LDA gives a sheet of TaSiTe in P4/nmm (1 layer) (remark: doubtful: it includes the strain energy of another functional's geometry) a formation enthalpy of -0.4 eV/atom.